| Compound | Space group | System | Method | Remark | Result |
|---|---|---|---|---|---|
| CoGe2Pd | P2_1/c | 2 + 2 superlattice | PET-OMat-S (machine-learned potential) | - | arithmetic mean of the Voigt and Reuss shear moduli 58.31 GPa; aggregate Young's modulus Y (VRH) 153.3 GPa; Voigt-Reuss-Hill Poisson ratio ν_VRH 0.315; aggregate compressional wave velocity V_P 4.985 km/s; polycrystalline transverse sound velocity 2.591 km/s; Debye temperature from elastic constants 351.2 K |
| CuGeLaZn2 | Imm2 | - | PET-OMat-S (machine-learned potential) | - | arithmetic mean of the Voigt and Reuss shear moduli 37.27 GPa; aggregate Young's modulus Y (VRH) 96.50 GPa; ω_max(Γ) of the simulation cell 203.6 1/cm; Voigt-Reuss-Hill Poisson ratio ν_VRH 0.295; aggregate compressional wave velocity V_P 4.258 km/s; polycrystalline transverse sound velocity 2.297 km/s |
| BiInSe2 | R-3m | - | PET-OMAD-S+D3(BJ) (machine-learned potential) | - | arithmetic mean of the Voigt and Reuss shear moduli 16.15 GPa; aggregate Young's modulus Y (VRH) 43.83 GPa; C11 82.97 GPa; C12 37.05 GPa; C13 47.70 GPa; C33 48.75 GPa |
| AgAl | P-6m2 | 3 + 3 superlattice | EAM (force field) | - | arithmetic mean of the Voigt and Reuss shear moduli 26.81 GPa; aggregate Young's modulus Y (VRH) 73.36 GPa; Voigt-Reuss-Hill Poisson ratio ν_VRH 0.368; aggregate compressional wave velocity V_P 4.421 km/s; polycrystalline transverse sound velocity 2.019 km/s; Debye temperature from elastic constants 263.4 K |
| AgCu2Ta | I4/mmm | - | SevenNet-0 (machine-learned potential) | - | arithmetic mean of the Voigt and Reuss shear moduli 53.31 GPa; aggregate Young's modulus Y (VRH) 144.9 GPa; ω_max(Γ) of the simulation cell 203.6 1/cm; Voigt-Reuss-Hill Poisson ratio ν_VRH 0.359; aggregate compressional wave velocity V_P 4.504 km/s; polycrystalline transverse sound velocity 2.112 km/s |
| C2TaZr | P-3m1 | 3 + 3 superlattice | PET-OMAD-S (machine-learned potential) | - | arithmetic mean of the Voigt and Reuss shear moduli 168.9 GPa; aggregate Young's modulus Y (VRH) 416.1 GPa; Voigt-Reuss-Hill Poisson ratio ν_VRH 0.232; aggregate compressional wave velocity V_P 6.798 km/s; polycrystalline transverse sound velocity 4.018 km/s; Debye temperature from elastic constants 582.9 K |
| InNb6Tl | P-4m2 | 2 + 2 superlattice | SevenNet-0 (machine-learned potential) | - | arithmetic mean of the Voigt and Reuss shear moduli 35.31 GPa; aggregate Young's modulus Y (VRH) 98.43 GPa; Voigt-Reuss-Hill Poisson ratio ν_VRH 0.394; aggregate compressional wave velocity V_P 4.605 km/s; polycrystalline transverse sound velocity 1.927 km/s; Debye temperature from elastic constants 242.6 K |
| AgGaSSe | Pmm2 | 1 + 1 superlattice | LDA | - | arithmetic mean of the Voigt and Reuss shear moduli 21.38 GPa; aggregate Young's modulus Y (VRH) 58.45 GPa; ω_max(Γ) of the simulation cell 330.2 1/cm; Voigt-Reuss-Hill Poisson ratio ν_VRH 0.367; aggregate compressional wave velocity V_P 4.308 km/s; polycrystalline transverse sound velocity 1.976 km/s |
| zincblende Si0.5Ge0.5 | - | - | GFN1-xTB (tight binding) | - | arithmetic mean of the Voigt and Reuss shear moduli 39.37 GPa; aggregate Young's modulus Y (VRH) 100.8 GPa; C11 114.8 GPa; C12 57.25 GPa; C44 48.58 GPa; Voigt-Reuss-Hill Poisson ratio ν_VRH 0.280 |
| VAu2 | C2/m | - | PET-OMAD-S (machine-learned potential) | - | arithmetic mean of the Voigt and Reuss shear moduli 59.29 GPa; aggregate Young's modulus Y (VRH) 159.6 GPa; Voigt-Reuss-Hill Poisson ratio ν_VRH 0.346; aggregate compressional wave velocity V_P 3.984 km/s; polycrystalline transverse sound velocity 1.933 km/s; Debye temperature from elastic constants 259.3 K |
| Mn2FeGa | P4/mmm | - | PET-OMat-S (machine-learned potential) | doubtful: it relaxed to a cell whose proportions differ from the given one's by over 8% | arithmetic mean of the Voigt and Reuss shear moduli 68.28 GPa; aggregate Young's modulus Y (VRH) 175.9 GPa; C11 186.6 GPa; C12 103.1 GPa; C13 124.6 GPa; C33 165.5 GPa |
| PtSi2Ti | Cmcm | - | SevenNet-0 (machine-learned potential) | doubtful: it relaxed to a cell whose proportions differ from the given one's by over 8% | arithmetic mean of the Voigt and Reuss shear moduli 17.40 GPa; aggregate Young's modulus Y (VRH) 49.90 GPa; ω_max(Γ) of the simulation cell 477.2 1/cm; Voigt-Reuss-Hill Poisson ratio ν_VRH 0.434; aggregate compressional wave velocity V_P 4.382 km/s; polycrystalline transverse sound velocity 1.494 km/s |